Computed values

Within PBEsol, GeMn2Si (space group P2_1, #4) is found to have a mean atomic volume of 11.8 Å3/atom.
Co2NiPtSi4 (space group Amm2, #38) was studied in PBEsol, where its mean atomic volume equals 11.9 Å3/atom.
C3NbTa2 (space group I4/mmm, #139) was studied in PET-OMat-S (machine-learned potential), where its mean atomic volume equals 11.3 Å3/atom.
La2Zn5Al3 (space group P-4m2) was studied in r2SCAN+SOC, where its mean atomic volume equals 19.9 Å3/atom.